Calculated properties

* molybdenum film growth reaction Mo(C$_{6}$H$_{6}$)$_{2}$(g) + 6 CH$_{3}$CH(CH$_{3}$)OH(g) → Mo(s) + 6 CH$_{3}$C(CH$_{3}$)O(g) + 6 C$_{2}$H$_{4}$(g): r²SCAN+rVV10//rev-vdW-DF2 (remark: this method missed its lab check, putting depositions too far uphill) electronic reaction energy 4.82 eV, reaction free energy with each gas at 1 bar (200 °C) -0.56 eV, reaction free energy with each gas at 1 bar (300 °C) -1.55 eV, reaction free energy with each gas at 1 bar (400 °C) -2.52 eV
* wurtzite GaN (P63mc), As on N's site next to interstitial H, in its lowest form at each charge: DD-r²SCAN (remark: not checked against measurements) lowest principal value of the elastic dipole (positive if it expands the crystal) (charge -1, Fermi level at the valence band top) 25.0 eV, middle principal value of the elastic dipole (positive if it expands the crystal) (charge -1, Fermi level at the valence band top) 25.0 eV, highest principal value of the elastic dipole (positive if it expands the crystal) (charge -1, Fermi level at the valence band top) 31.8 eV
* CH$_{3}$OH adsorbed on the Si-terminated NiSi$_{2}$(111) surface: RPBE//rev-vdW-DF2 (remark: the same calculation in rev-vdW-DF2 missed its lab check) adsorption energy (negative if bound) 0.02 eV, formation energy (against CH4(g), H2O(g) and H2(g)) 1.31 eV
* AlMe3 adsorbed on Si(100)-(2×1), with one NH2 and one H on each dimer, and every NH2 on the same side of the row, intact molecule, surface coverage 0.85 nm^-2: RPA@PBEsol//r²SCAN+rVV10 (remark: not checked against measurements; counts from the monomer, though the vapour can be largely dimers) adsorption energy (negative if bound) -1.19 eV
* CH$_{3}$ adsorption complex on OH-covered amorphous SiO$_{2}$, with 4.1 OH groups/nm², intact molecule, surface coverage 0.69 nm^-2: ωB97M-V//r²SCAN+rVV10 (remark: the same calculation in r2SCAN+rVV10 missed its lab check; one small patch, and a learned potential made the glass; the surface is metastable, as it has a lower form) adsorption energy (negative if bound) -0.14 eV
* clean W(110) vs. amorphous SiO$_{2}$ with 4.1 OH/nm², initial uptake of isopropoxodimethylaluminium after the inhibitor aniline (100 Pa; a full layer wherever it stays), P$_{prec}$ = 10 Pa: transition-state theory on rev-vdW-DF2//r²SCAN+rVV10 (no better than guessing on published processes) (remark: this method missed its lab check on sticking probabilities; first steps on ideal surfaces, not a film's selectivity; one patch of a glass that a learned potential made; the limits are for a further step that takes 1 s or no time; the reference surface relaxed to a lower form; the slab has a lower form; this approach missed its lab check on selectivity; uptake on SiO2 may be too high; uptake on W(110) is rough) lower limit of log10 of the uptake rate on W(110) over that on SiO2 (150 °C) -1.5, lower limit of log10 of the uptake rate on W(110) over that on SiO2 (250 °C) -5.1, lower limit of log10 of the uptake rate on W(110) over that on SiO2 (350 °C) -7.4, upper limit of log10 of the uptake rate on W(110) over that on SiO2 (150 °C) 0.0, upper limit of log10 of the uptake rate on W(110) over that on SiO2 (250 °C) 0.0, upper limit of log10 of the uptake rate on W(110) over that on SiO2 (350 °C) 0.0
* the reaction CH3CH(CH3)NC(CH3)NC(CH2)CH3* → CH3CH(CH3)NC(CH3)NC(CH)CH3* + H* on Co/Si-terminated CoSi(100): r²SCAN+rVV10//rev-vdW-DF2 (remark: not checked against measurements; the slab's lower magnetic state isn't used) reaction energy (each species adsorbed separately) 1.06 eV
* InGaZnO$_{4}$ (amorphous, low density, 4.75 g/cm³), O atom (bonded to 1 In, 1 Ga and 1 Zn; 2.85 Å from the defect) at interstitial H (charge -1; as H on metal; nearest metals Zn at 1.6 Å, In at 2.1 Å, Zn at 2.1 Å, Ga at 3.0 Å and In at 3.2 Å): LAK on r²SCAN geometries (remark: such values missed their lab check; a learned potential made the glass; usually not the lowest form at this charge) quadrupole coupling C_Q of ¹⁷O 4.76 MHz